When Sb2S2Te (I4/mmm) is calculated with PBEsol (remark: doubtful), the density of states within about 0.2 eV of the Fermi level is 0.149 states/eV per atom.
We ran WC on FeBiO₃ (R3c) (under biaxial strain of -0.5% in the (0001) plane) (remark: not the ground state) and found that its density of states within about 0.2 eV of the Fermi level is 0.605 states/eV per atom, its spin polarisation near the Fermi level is -63.93 % and its largest spin moment on one atom is 2.702 μB. Measurements on unstrained FeBiO3 (perovskite, R3c) find an ordered moment of 3.7 μB (for Fe, neutron diffraction).
We ran WC on ZrWSi4 (C2/m) and found that its density of states within about 0.2 eV of the Fermi level is 0.313 states/eV per atom.
When Fe₂BiLaO₆ (P4/mmm) is calculated with r2SCAN, the density of states within about 0.2 eV of the Fermi level is 0.354 states/eV per atom, the spin polarisation near the Fermi level is -47.93 % and the largest spin moment on one atom is 3.360 μB.
When Bi₂P₂Te₃ (R3̄m) (in the Bi₂P₂Se₃ lattice) is calculated with PBEsol, the density of states within about 0.2 eV of the Fermi level is 0.518 states/eV per atom.
When PtTiSe₂Te₂ (P3̄m1) (at 4 GPa) is calculated with LDA, the density of states within about 0.2 eV of the Fermi level is 0.647 states/eV per atom and the largest spin moment on one atom is 0.000 μB.
When ordered Sn₀.₆₂₅Si₀.₃₇₅ (P1) (-2.4% biaxial strain in (001), no Poisson relaxation) is calculated with PBEsol, the density of states within about 0.2 eV of the Fermi level is 0.268 states/eV per atom, the energy relative to the unstrained cell is 11.69 meV/atom and the mean in-plane stress, positive in tension is -3.230 GPa.
We ran PBE on NiAs-type CrTe (P63/mmc) (+1.2% biaxial strain in the (11-20) plane) and found that its density of states within about 0.2 eV of the Fermi level is 0.701 states/eV per atom, its spin polarisation near the Fermi level is 38.32 % and its largest spin moment on one atom is 3.310 μB. When unstrained CrTe (NiAs type, P63/mmc) is measured, the ordered moment is 2.45 μB (for Cr).
When Zn₃Ni₃Ge₂ (Pm) (under biaxial strain of +1% in the (001) plane) is calculated with PBEsol, the density of states within about 0.2 eV of the Fermi level is 0.395 states/eV per atom, the energy relative to the unstrained cell is 1.305 meV/atom and the mean in-plane stress, positive in tension is 1.690 GPa.
When delta-HfN is calculated with PBEsol, the density of states within about 0.2 eV of the Fermi level is 0.300 states/eV per atom.
When Co2P (Fm-3m) (+0.75% biaxial strain in the (001) plane) is calculated with LDA, the density of states within about 0.2 eV of the Fermi level is 0.522 states/eV per atom, the mean Fermi velocity is 4.873 10⁵ m/s, the energy relative to the unstrained cell is 2.081 meV/atom and the mean in-plane stress, positive in tension is 3.987 GPa.
We ran PBE+D3 on CuCl₂ (Fm3̄m) and found that its density of states within about 0.2 eV of the Fermi level is 1.536 states/eV per atom and its mean Fermi velocity is 1.752 10⁵ m/s.
We ran PBE on RuNi (R-3m) (+1.6% biaxial strain in the (0001) plane, other dimensions held) and found that its density of states within about 0.2 eV of the Fermi level is 1.467 states/eV per atom, its mean Fermi velocity is 3.466 10⁵ m/s, its energy relative to the unstrained cell is 11.41 meV/atom and its mean in-plane stress, positive in tension is 9.169 GPa.
We ran PBEsol on Sn₄FeMn (I422) and found that its density of states within about 0.2 eV of the Fermi level is 0.623 states/eV per atom, its spin polarisation near the Fermi level is -36.24 % and its largest spin moment on one atom is 2.194 μB.
When GaBPSb (Pmm2) is calculated with PBE, the density of states within about 0.2 eV of the Fermi level is 0.306 states/eV per atom and the mean Fermi velocity is 8.002 10⁵ m/s.
When WNbS₄ (P6̄m2) is calculated with vdW-DF-cx, the density of states within about 0.2 eV of the Fermi level is 0.431 states/eV per atom.